| Crystal | Space group | Case | Theory | Remark | Electron band mass [mₑ] | experiment |
|---|---|---|---|---|---|---|
| HfTi3O8 | P2/m | -0.5% biaxial strain in the (100) plane | PBE+U | doubtful | 0.83 | - |
| Li6MoO8Si | Pm, monoclinic | - | PBE | doubtful | 6.51 | - |
| Cl4Zr | P2/c, monoclinic | +1.5% shear strain between [010] and [001] | PBE+D3(BJ) | doubtful | 3.19 | - |
| MoS2 | - | 2D slab, +4.5% biaxial strain in its plane | LDA | - | 0.36 | - |
| LiNbO3-type LiO3Ta | - | +1% biaxial strain in the (0001) plane, other dimensions held | PBE | - | 1.00 | - |
| AlBN2 | Amm2 | at 1.5 GPa | r2SCAN | - | 0.45 | - |
| Al4AsSb3 | Cm | -0.75% biaxial strain in the (010) plane | GLLB-SC | - | 0.31 | - |
| GaAlPAs | P3m1 | - | PBEsol | - | 0.32 | - |
| Au2Al2Se3Te | C2 | - | BLYP+U | - | 0.11 | - |
| O2Si | Ima2, orthorhombic | - | r2SCAN | - | 0.59 | O2Si (amorphous): electron mass 0.5 m_e (film, tunnelling effective mass, thermally grown thin oxide, Fowler-Nordheim tunnelling) |
| AlIn2N5Sc2 | R3m, rhombohedral | -2.25% uniaxial strain along [0001] | LAK | - | 0.53 | - |
| Pb2WO5 | Pnma | - | PBE | - | 0.80 | - |
| O5SnW | Pm, monoclinic | +0.5% biaxial strain in the (001) plane | PBEsol | doubtful | 0.47 | - |
| AlLaLu2O6 | P3m1, trigonal | - | LAK | - | 0.52 | - |
| O6Pb2TiZr | Pmm2, orthorhombic | - | PBE | doubtful | 1.01 | - |
| Cd5S2Se2Te | I-4m2, tetragonal | -1.5% uniaxial strain along [001] | PBEsol | - | 0.06 | - |
| ScYN2 | C2/m | - | mBJ | doubtful | 0.32 | - |
| GeO4Zr | Cmmm, orthorhombic | - | LDA (VWN) | - | 0.35 | - |
| BaSr2Ti3O9 | P4/mmm | +1.5% uniaxial strain along [110] | LDA | - | 0.53 | - |
| Pb4Se3Te | P4mm | - | LDA | doubtful: the gap is so narrow that the bands may be inverted | 0.39 | - |
| HfO6Sr2Ti | Amm2, orthorhombic | - | LDA+U | - | 1.83 | - |
| Sr3VMnO8 | R3m | - | TPSS | - | 1.87 | - |
| GeO6Zr2 | C2, monoclinic | - | LDA | - | 0.67 | - |
| F4LaRb | R-3m, rhombohedral | +0.8% biaxial strain in the (0001) plane | LDA | doubtful | 0.53 | - |
| SnSiO4 | C2 | +1.5% uniaxial strain along [010], other dimensions held | PBE | - | 0.64 | - |
| cubic perovskite BaO3Ti | - | - | r2SCAN | - | 0.64 | BaO3Ti (P4mm): electron mass 6.5 m_e (n-type) |
| Cd4SSeTe2 | R3m, rhombohedral | +4.5% biaxial strain in the (0001) plane | PBE | doubtful: the gap is so narrow that the bands may be inverted | 0.06 | - |
| F6LiNa5 | C2/m, monoclinic | -0.5% uniaxial strain along [100] | PBE | - | 0.59 | - |
| GaInO6Sc2 | R3, rhombohedral | +1.5% biaxial strain in the (0001) plane, other dimensions held | r2SCAN+rVV10 | - | 0.42 | - |
| O9Pb2SnZr3 | P-3m1, trigonal | on the lattice of Pb2SnTi3O9 | PBE+U | - | 0.24 | - |
| AlGaIn2S6 | P-6m2, hexagonal | - | PBEsol | - | 0.09 | - |
| Pb4SSe4Sn | C2/m, monoclinic | - | GLLB-SC | doubtful | 0.13 | - |